1. silicon vacancy close to the interface between a SiO2 overlayer and 4H-SiC(1-100), distance to interface 1: 2.8 Å, within 4H-SiC, site coordination: 4 C: HSE (remark: one site in one model; a metastable level; the defect moves or rebonds away from this site; this method missed its lab check; includes rebonding) fixed-geometry 0 → -1 level above the valence-band edge of 4H-SiC 3.14 eV, reorganisation energy released in charge state -1 after vertical charge transition from 0 1.21 eV, fixed-geometry -1 → 0 level above the valence-band edge of 4H-SiC 1.03 eV, reorganisation energy released in charge state 0 after vertical charge transition from -1 0.90 eV, mass-weighted atomic displacement on charge capture or emission, ΔQ (0/-1) 10.1 amu^½ Å